DFT-r2SCAN run on TaRu7 (P-6m2, No. 187) finished: superconducting temperature at other mu star (0.10) = 9.1 K, superconducting temperature at other mu star (0.16) = 5.0 K
DFT-r2SCAN run on CsCl-type YTl finished: superconducting temperature at other mu star (0.10) = 0.12 K, superconducting temperature at other mu star (0.16) = 0.00 K
DFT-r2SCAN run on Y3Mg3PdCuZn (P-6, No. 174) finished: superconducting temperature at other mu star (0.10) = 0.91 K, superconducting temperature at other mu star (0.16) = 0.19 K
DFT-r2SCAN run on zirconium digermanide (ZrGe2) (Cmcm, No. 63) finished: superconducting temperature at other mu star (0.10) = 0.11 K, superconducting temperature at other mu star (0.16) = 0.00 K